Zr2SeS [Ama2] / GFN1-xTB (tight binding) / mean density of states in a window of roughly ±0.4 eV centred on E$_F$: 3.600 states/eV per atom / energy difference ΔE with respect to the Imma ordered configuration: -6.127 meV/atom
I1 Li1 O2 Sr2 [R$\bar{3}$m, rhombohedral] / SevenNet-l3i5 (machine-learned potential) / formation energy: -2.20 eV per atom
SnS [P21/m], +2% biaxial strain in the (001) plane, other dimensions held / rSCAN / CBM effective mass: 0.23 m₀ [experiment: unstrained SnS (orthorhombic, Pnma): electron mass 0.45 m_e (density-of-states)]
CaEuFe4Si4 [Cmmm] / r²SCAN (remark: doubtful: it relaxed to a cell whose proportions differ from the given one's by over 8%) / total magnetic moment per atom: 1.52 μ_B/atom
Ge2BiSbTe5 [P1] / PET-MAD-S 1.6 (machine-learned potential) / K$_0$: 23 GPa
HgMoO4 [C2/c], on the lattice of MnMoO4 / r2SCAN+rVV10 / computed band gap E$_g$: 1.76 eV
W-Ir-Pt compound W$_2$IrPt [Pmmm, orthorhombic] / WC / computed band gap E$_g$: 0.00 eV
F1 O4 Rb1 Se1 [P$\bar{1}$, triclinic] / M08-SO / computed E$_g$ (direct): 9.060 eV
Ti5S4Se6 [C2/m], C2/m order with 23% unlike pairs / SevenNet-l3i5 (machine-learned potential) (remark: doubtful: it includes the strain energy of another functional's geometry) / configurational energy relative to the ordered C2/m structure containing 53% unlike pairs: 0.797 meV/atom
Pt4CuZn3 [I4/mmm] / PET-OMat-S (machine-learned potential) / lowest optical phonon frequency at Γ (imaginary shown as negative): 73.58 1/cm
Ge1 Pb1 Sn2 [P$\bar{6}$m2, hexagonal], (10$\bar{1}$0)-plane biaxial strain: +1.6% / HSE / computed band gap E$_g$: 0.00 eV
FeB-type HfSi [Pnma] / WC / mean density of states in a window of roughly ±0.2 eV centred on E$_F$: 0.231 states/eV per atom
Pd2AgSn [P4/mmm] / GGA-PBEsol (remark: without LO-TO splitting) / highest-frequency Γ mode without LO–TO splitting: 189 1/cm
AuInSn [C2/m] / GGA-PBEsol / lattice constant a: 7.677 angstrom / lattice constant b: 4.407 angstrom / c lattice constant: 8.923 angstrom / calculated density: 9.877 g/cm3 / mean distance to the closest neighbouring atom: 2.783 angstrom / conventional unit-cell parameter β: 106.5 deg
Ti$_3$Te$_4$ (titanium telluride) [R$\bar{3}$m, rhombohedral], lattice parameters set to Sn$_3$Te$_4$ values / rev-vdW-DF2 / mean density of states in a window of roughly ±0.2 eV centred on E$_F$: 1.406 states/eV per atom / spin polarization P close to the Fermi level: 76.79 % / maximum spin magnetic moment on a single atom: 1.304 μB
Ti2MoSi2 [P4/mbm], on the lattice of V2MoSi2 / GGA-PBEsol / mean density of states in a window of roughly ±0.2 eV centred on E$_F$: 0.461 states/eV per atom